{"formula": "ScPd2Mg2", "sg": "P-3m1", "xc": "r2SCAN meta-GGA", "resistivity times mean free path, ρλ (along c) [10⁻¹⁶ Ω m²]": 11.35}